First-principles data

formula, symmetry, case, functional, remark, result
sapphire (alumina), -, H_i, r2SCAN with HSE06 band edges, -, zero-phonon energy for hole capture at a centre of charge -1 5.09 eV; relaxation energy for hole capture in charge state -1 2.25 eV; average phonon energy for hole capture in charge state -1 67 meV; lower bound on the Huang–Rhys factor S for hole capture in charge state -1 33.4; classical barrier ΔEb for non-radiative hole capture in the -1 charge state 0.89 eV; FWHM at 300 K of the luminescence from hole capture by a centre of charge -1 0.99 eV
2H-tungsten diselenide, -, Sn_Se, DD-RSH-CAM, -, "E_ZPL (electron capture, initial charge 0) 0.84 eV; relaxation energy E_rel (electron capture, initial charge 0) 0.13 eV; mean phonon energy ħω for electron capture at q = 0 19 meV; Huang–Rhys factor (lower bound) for electron capture in the 0 charge state 7.0; classical activation energy for non-radiative electron capture by a centre of charge 0 0.95 eV; free-to-bound emission peak (radiative electron capture, initial q = 0) 0.71 eV"
zinc-blende aluminum phosphide, -, Sn_P, DD-RSH-CAM, this method missed its lab check on levels, zero-phonon energy for hole capture at a centre of charge -1 1.37 eV; relaxation energy for hole capture in charge state -1 0.31 eV; average phonon energy for hole capture in charge state -1 43 meV; lower bound on the Huang–Rhys factor S for hole capture in charge state -1 7.0; classical barrier ΔEb for non-radiative hole capture in the -1 charge state 0.93 eV; emission peak energy for radiative hole capture in charge state -1 1.07 eV
ZB indium phosphide, -, Au_In, r2SCAN+rVV10 with HSE06 band edges, -, "E_ZPL (electron capture, initial charge 0) 0.86 eV"
ZnInGaO4, R3m, Li on In's site, r2SCAN with HSE06 band edges + a polaron self-interaction correction, -, "E_ZPL (electron capture, initial charge -1) 1.74 eV; relaxation energy E_rel (electron capture, initial charge -1) 0.98 eV; mean phonon energy ħω for electron capture at q = -1 47 meV; Huang–Rhys factor (lower bound) for electron capture in the -1 charge state 20.9; classical activation energy for non-radiative electron capture by a centre of charge -1 0.15 eV; emission bandwidth at 300 K for electron capture by a center of charge -1 0.60 eV"
wurtzite cadmium selenide, "P6_3mc, hexagonal", Cu_Cd, HSE06, this method missed its lab check on levels, "E_ZPL (electron capture, initial charge 0) 0.93 eV; relaxation energy E_rel (electron capture, initial charge 0) 0.20 eV; mean phonon energy ħω for electron capture at q = 0 20 meV; Huang–Rhys factor (lower bound) for electron capture in the 0 charge state 10.0; classical activation energy for non-radiative electron capture by a centre of charge 0 0.70 eV; free-to-bound emission peak (radiative electron capture, initial q = 0) 0.74 eV"
tungsten trioxide, "P2_1/c, monoclinic", "C_O, on the 4e site with 2 W neighbours at a mean 1.97 Å", DD-RSH-CAM, not converged with the cell's size; a lower state may be missing; an unsure finite-size correction, zero-phonon energy for hole capture at a centre of charge +5 2.99 eV; relaxation energy for hole capture in charge state +5 0.60 eV; average phonon energy for hole capture in charge state +5 76 meV; classical barrier ΔEb for non-radiative hole capture in the +5 charge state 2.42 eV; emission peak energy for radiative hole capture in charge state +5 2.40 eV; FWHM at 300 K of the luminescence from hole capture by a centre of charge +5 0.53 eV
HfZrO4, Cmmm, interstitial N, DD-RSH-CAM, a lower state may be missing; this method missed its lab check on levels, "E_ZPL (electron capture, initial charge 0) 3.39 eV; relaxation energy E_rel (electron capture, initial charge 0) 2.18 eV; free-to-bound emission peak (radiative electron capture, initial q = 0) 1.21 eV; emission bandwidth at 300 K for electron capture by a center of charge 0 0.92 eV"
c-boron phosphide, -, Mo_i, r2SCAN with HSE06 band edges, a lower state may be missing, "E_ZPL (electron capture, initial charge +1) 1.20 eV; relaxation energy E_rel (electron capture, initial charge +1) 0.19 eV; mean phonon energy ħω for electron capture at q = +1 48 meV; Huang–Rhys factor (lower bound) for electron capture in the +1 charge state 4.0; classical activation energy for non-radiative electron capture by a centre of charge +1 1.35 eV; emission bandwidth at 300 K for electron capture by a center of charge +1 0.26 eV"
beta-silicon nitride, -, Mn_Si, HSE06, this method missed its lab check on levels, zero-phonon energy for hole capture at a centre of charge -2 2.89 eV; relaxation energy for hole capture in charge state -2 0.79 eV; average phonon energy for hole capture in charge state -2 103 meV; lower bound on the Huang–Rhys factor S for hole capture in charge state -2 7.7; classical barrier ΔEb for non-radiative hole capture in the -2 charge state 1.38 eV; emission peak energy for radiative hole capture in charge state -2 2.09 eV
tetragonal magnesium fluoride, -, Ta_Mg, HSE06, -, zero-phonon energy for hole capture at a centre of charge +1 5.12 eV; relaxation energy for hole capture in charge state +1 1.63 eV; average phonon energy for hole capture in charge state +1 67 meV; lower bound on the Huang–Rhys factor S for hole capture in charge state +1 24.1; classical barrier ΔEb for non-radiative hole capture in the +1 charge state 1.87 eV; emission peak energy for radiative hole capture in charge state +1 3.49 eV
2H-molybdenum disulfide, -, In_Mo, DD-RSH-CAM, a lower state may be missing; this method missed its lab check on levels, "E_ZPL (electron capture, initial charge 0) 1.03 eV; relaxation energy E_rel (electron capture, initial charge 0) 0.01 eV; free-to-bound emission peak (radiative electron capture, initial q = 0) 1.02 eV; emission bandwidth at 300 K for electron capture by a center of charge 0 0.06 eV"
ordered In0.125Al0.875N, "Cm, monoclinic", "Y_In, an ordered alloy", DD-RSH-CAM, -, "E_ZPL (electron capture, initial charge +1) 4.38 eV; relaxation energy E_rel (electron capture, initial charge +1) 0.83 eV; mean phonon energy ħω for electron capture at q = +1 70 meV; Huang–Rhys factor (lower bound) for electron capture in the +1 charge state 11.7; classical activation energy for non-radiative electron capture by a centre of charge +1 3.83 eV; free-to-bound emission peak (radiative electron capture, initial q = +1) 3.56 eV"
2H-WS2, P63/mmc, Zn on W's site, DD-RSH-CAM, a lower state may be missing, zero-phonon energy for hole capture at a centre of charge -2 1.08 eV; relaxation energy for hole capture in charge state -2 0.06 eV; emission peak energy for radiative hole capture in charge state -2 1.02 eV; FWHM at 300 K of the luminescence from hole capture by a centre of charge -2 0.13 eV
hawleyite (cadmium sulfide), -, Ti_Cd, r2SCAN with HSE06 band edges, this method missed its lab check on levels, zero-phonon energy for hole capture at a centre of charge +1 1.17 eV; relaxation energy for hole capture in charge state +1 0.47 eV; average phonon energy for hole capture in charge state +1 36 meV; lower bound on the Huang–Rhys factor S for hole capture in charge state +1 13.1; classical barrier ΔEb for non-radiative hole capture in the +1 charge state 0.27 eV; FWHM at 300 K of the luminescence from hole capture by a centre of charge +1 0.39 eV
YAG (YAG), "Ia-3d, cubic", Mo_i, DD-RSH-CAM, a lower state may be missing; this method missed its lab check on levels, "E_ZPL (electron capture, initial charge +4) 4.51 eV; relaxation energy E_rel (electron capture, initial charge +4) 1.44 eV; mean phonon energy ħω for electron capture at q = +4 88 meV; Huang–Rhys factor (lower bound) for electron capture in the +4 charge state 16.3; classical activation energy for non-radiative electron capture by a centre of charge +4 1.65 eV; free-to-bound emission peak (radiative electron capture, initial q = +4) 3.07 eV"
B1 magnesium oxide, -, Al_i, r2SCAN with HSE06 band edges, a lower state may be missing; an unsure finite-size correction, zero-phonon energy for hole capture at a centre of charge +2 4.44 eV; relaxation energy for hole capture in charge state +2 2.55 eV; average phonon energy for hole capture in charge state +2 50 meV; lower bound on the Huang–Rhys factor S for hole capture in charge state +2 50.7; classical barrier ΔEb for non-radiative hole capture in the +2 charge state 0.35 eV; FWHM at 300 K of the luminescence from hole capture by a centre of charge +2 0.97 eV
zinc telluride, "F-43m, cubic", Re_Zn, r2SCAN+rVV10 with HSE06 band edges, -, "E_ZPL (electron capture, initial charge +1) 1.16 eV; relaxation energy E_rel (electron capture, initial charge +1) 0.24 eV; mean phonon energy ħω for electron capture at q = +1 16 meV; Huang–Rhys factor (lower bound) for electron capture in the +1 charge state 15.0; classical activation energy for non-radiative electron capture by a centre of charge +1 0.90 eV; emission bandwidth at 300 K for electron capture by a center of charge +1 0.26 eV"
m-hafnium oxide, -, Mo_Hf, DD-RSH-CAM, -, "E_ZPL (electron capture, initial charge +1) 3.75 eV; relaxation energy E_rel (electron capture, initial charge +1) 1.17 eV; mean phonon energy ħω for electron capture at q = +1 84 meV; Huang–Rhys factor (lower bound) for electron capture in the +1 charge state 13.9; classical activation energy for non-radiative electron capture by a centre of charge +1 1.42 eV; free-to-bound emission peak (radiative electron capture, initial q = +1) 2.58 eV"
B-tantalum pentoxide, "C2/c, monoclinic", Gd_Ta, r2SCAN with HSE06 band edges + a polaron self-interaction correction, a charge may not be stable, "E_ZPL (electron capture, initial charge -1) 3.57 eV; relaxation energy E_rel (electron capture, initial charge -1) 1.39 eV; mean phonon energy ħω for electron capture at q = -1 54 meV; Huang–Rhys factor (lower bound) for electron capture in the -1 charge state 25.9; classical activation energy for non-radiative electron capture by a centre of charge -1 0.85 eV; emission bandwidth at 300 K for electron capture by a center of charge -1 0.73 eV"
ordered Ge0.25Si0.75, "P-4m2, tetragonal", "Fe_Si, an ordered alloy, on the 2g site with 2 Si + 2 Ge neighbours at a mean 2.38 Å", DD-RSH-CAM, this method missed its lab check on levels, "E_ZPL (electron capture, initial charge 0) 0.59 eV; relaxation energy E_rel (electron capture, initial charge 0) 0.11 eV; mean phonon energy ħω for electron capture at q = 0 38 meV; Huang–Rhys factor (lower bound) for electron capture in the 0 charge state 2.8; classical activation energy for non-radiative electron capture by a centre of charge 0 0.55 eV; free-to-bound emission peak (radiative electron capture, initial q = 0) 0.49 eV"
MgAl2O4 spinel, Fd-3m, Co on Mg's site, DD-RSH-CAM, this method missed its lab check on levels, "E_ZPL (electron capture, initial charge +1) 6.10 eV; relaxation energy E_rel (electron capture, initial charge +1) 1.39 eV; mean phonon energy ħω for electron capture at q = +1 92 meV; Huang–Rhys factor (lower bound) for electron capture in the +1 charge state 15.2; classical activation energy for non-radiative electron capture by a centre of charge +1 3.97 eV; free-to-bound emission peak (radiative electron capture, initial q = +1) 4.71 eV"
monoclinic As2Se3, P21/c, interstitial Ti, r2SCAN+rVV10 with HSE06 band edges, a lower state may be missing, zero-phonon energy for hole capture at a centre of charge +1 1.15 eV; relaxation energy for hole capture in charge state +1 0.12 eV; average phonon energy for hole capture in charge state +1 15 meV; lower bound on the Huang–Rhys factor S for hole capture in charge state +1 8.4; classical barrier ΔEb for non-radiative hole capture in the +1 charge state 2.12 eV; FWHM at 300 K of the luminescence from hole capture by a centre of charge +1 0.19 eV
zinc-blende cadmium telluride, "F-43m, cubic", Au_Cd, HSE06, -, "E_ZPL (electron capture, initial charge 0) 1.19 eV; relaxation energy E_rel (electron capture, initial charge 0) 0.13 eV; free-to-bound emission peak (radiative electron capture, initial q = 0) 1.06 eV; emission bandwidth at 300 K for electron capture by a center of charge 0 0.20 eV"